r2SCAN+rVV10 gives a-Lu0.5Ta0.5O2 (remark: a learned potential made the glass) a density of 8.58 g/cm³.
r2SCAN+rVV10 gives a-Ti0.54Hf0.37Zr0.09O2 (remark: a learned potential made the glass) a density of 6.283 g/cm³, a Young's modulus of 137.633 GPa, a mean coordination of the cations of 6.100, a mean bond length of 2.032 Å and a formation energy of -3.489 eV/atom.
r2SCAN+rVV10 gives a-Zn0.4Sn0.39Mg0.21O1.39 (remark: a learned potential made the glass) a density of 5.73 g/cm³.
r2SCAN+rVV10 predicts that a-Zr0.57Hf0.33Nb0.1O2.05 (remark: a learned potential made the glass) has a density of 6.56 g/cm³.
r2SCAN+rVV10 gives a-Si0.36Se0.36Ge0.28 (remark: a learned potential made the glass) a density of 3.93 g/cm³.
r2SCAN+rVV10 gives amorphous B60Si21Na19 oxide (remark: a learned potential made the glass) a density of 2.121 g/cm³, a Young's modulus of 36.012 GPa, a mean coordination of the cations of 3.846, a mean bond length of 1.739 Å and a formation energy of -2.602 eV/atom.
r2SCAN+rVV10 predicts that a-Se0.55S0.28Ge0.17 (remark: a learned potential made the glass) has a density of 3.59 g/cm³.
r2SCAN+rVV10 predicts that amorphous Bi56Zr27Zn17 oxide (remark: a learned potential made the glass) has a density of 7.271 g/cm³, a Young's modulus of 61.710 GPa, a mean coordination of the cations of 5.157, a mean bond length of 2.184 Å and a formation energy of -2.051 eV/atom.